At the TPSS level, CsYOS (space group No. 25) shows an average electron effective mass of 0.46 m_e.
According to DFT (PBEsol), Pb2HfZrO6 (space group No. 123) (remark: doubtful) has an average electron effective mass of 0.26 m_e.
At the DFT (PBEsol) level, LaScO3 (space group C2/m) (-1.5% biaxial strain in the (100) plane, other dimensions held) shows an average electron effective mass of 0.99 m_e.
According to DFT (PBEsol), InLiH2F2 (space group No. 160) (at p = 6 GPa) has an average electron effective mass of 0.47 m_e.